Calculated properties

compound	space group	functional	excess enthalpy over a mechanical mixture of P-3m1 BaSi2 and P-3m1 SrSi2 [meV/atom]
ordered Ba0.5Sr0.5Si2	P2/m, monoclinic	RPA@r²SCAN	0.191